When CuGePS(11-20) surface (R3m) (film thickness 3.7 Å) is calculated with HISS (remark: doubtful: it includes the strain energy of another functional's geometry), the surface energy per unit area is 0.5 J m⁻².
We ran MACE-MPA-0 (machine-learned potential) on Mo4W5Nb(110) surface (P4/mmm) (film thickness 4.5 Å) and found that its surface energy per unit area is 2.8 J m⁻².
When MgB4(001) surface (Pnma) (film thickness 11.1 Å) is calculated with optB86b-vdW (remark: doubtful: it includes the strain energy of another functional's geometry), the surface energy per unit area is 2.5 J m⁻².
When Zn2WTi5(100) surface (I4/mmm) (film thickness 6.8 Å) is calculated with HSE06 (remark: doubtful: it includes the strain energy of another functional's geometry), the surface energy per unit area is 2.2 J m⁻².
When Cd2SeTe(110) surface (Pmn21) (film thickness 8.0 Å) is calculated with PBEsol, the surface energy per unit area is 0.5 J m⁻².
We ran HSEsol+SOC on the (100) surface of PtSnSe (Pca21) (12.5 Å film) (remark: doubtful: it includes the strain energy of another functional's geometry) and found that its surface energy per unit area is 1.2 J m⁻².
When CoPSe(001) surface (Pbca) (film thickness 16.6 Å) is calculated with HSE12 (remark: doubtful: it includes the strain energy of another functional's geometry), the surface energy per unit area is 0.7 J m⁻².
When Ga2ZnBa8(110) surface (C2/m) (film thickness 5.5 Å) is calculated with PBEsol, the surface energy per unit area is 0.3 J m⁻².
When Zn2LaMg2(100) surface (I4/mmm) (film thickness 4.3 Å) is calculated with HSE06 (remark: doubtful: it includes the strain energy of another functional's geometry), the surface energy per unit area is 0.9 J m⁻².
We ran HISS on the (110) surface of NbRuNiAl (F-43m) (8.6 Å film) (remark: doubtful: it includes the strain energy of another functional's geometry) and found that its surface energy per unit area is 2.1 J m⁻².
We ran HSE06 on the (010) surface of MgPb3S3Se (Cm) (10.2 Å film) and found that its surface energy per unit area is 0.4 J m⁻².
When Al4Ga2La(100) surface (Cmmm) (film thickness 10.6 Å) is calculated with HSE06 (remark: doubtful: it includes the strain energy of another functional's geometry), the surface energy per unit area is 0.9 J m⁻².
When AgAu3Pd3(10-10) surface (P63/m) (film thickness 12.9 Å) is calculated with EAM (force field), the surface energy per unit area is 1.4 J m⁻².
We ran r2SCAN on RuNb3(010) surface (Cmcm) (film thickness 9.0 Å) and found that its surface energy per unit area is 2.5 J m⁻².
We ran r2SCAN on the (10-10) surface of NaLiTa2S4 (P-3m1) (11.6 Å film) and found that its surface energy per unit area is 1.4 J m⁻².
When CoTiP(001) surface (Pnma) (film thickness 10.2 Å) is calculated with PBEsol, the surface energy per unit area is 3.0 J m⁻².